crystal & space group & case & method & remark & result \\
\hline
P4S9 & P21/c & -1% uniaxial strain along [100] & HSE06+D3(BJ) & - & calculated min. direct gap 3.472 eV; direction-averaged hole mass mh (harmonic mean) 1.153 m_0 \\
ErSeBr & Pmmn & - & HSE06+D3(BJ) & not the ground state; doubtful & average electron effective mass 5.95 m_0 \\